Calculated properties

AgAsCaSr (F-43m, cubic) by GGA-PBEsol → polycrystalline longitudinal sound velocity 4.001 km s⁻¹, vt (polycrystal) 2.309 km s⁻¹, elastic Debye temperature θD 260.5 K
Cu3NaS4Ti (P-43m, cubic) by PET-OMat-S (machine-learned potential) → polycrystalline longitudinal sound velocity 4.680 km s⁻¹, vt (polycrystal) 2.250 km s⁻¹, elastic Debye temperature θD 277.6 K
Nb2TaZr (Fm-3m, cubic) by PET-OMAD-S (machine-learned potential) → polycrystalline longitudinal sound velocity 3.813 km s⁻¹, vt (polycrystal) 1.123 km s⁻¹, elastic Debye temperature θD 144.4 K
CoNb2Pd3 (C2, monoclinic) by GGA-PBEsol → polycrystalline longitudinal sound velocity 5.494 km s⁻¹, vt (polycrystal) 2.658 km s⁻¹, elastic Debye temperature θD 363.7 K
Al2Ga3P3Sb2 (Imm2, orthorhombic) by GGA-PBEsol → polycrystalline longitudinal sound velocity 5.370 km s⁻¹, vt (polycrystal) 3.071 km s⁻¹, elastic Debye temperature θD 355.8 K
Ge2LaZn2 (C2/m, monoclinic) by GGA-PBEsol → polycrystalline longitudinal sound velocity 4.074 km s⁻¹, vt (polycrystal) 1.964 km s⁻¹, elastic Debye temperature θD 245.1 K
CaMg3 (Fm-3m, cubic) by GGA-PBEsol → polycrystalline longitudinal sound velocity 5.450 km s⁻¹, vt (polycrystal) 3.064 km s⁻¹, elastic Debye temperature θD 345.0 K
AuAlSeS (P2) by GGA-PBEsol → polycrystalline longitudinal sound velocity 4.027 km s⁻¹, vt (polycrystal) 2.070 km s⁻¹, elastic Debye temperature θD 254.7 K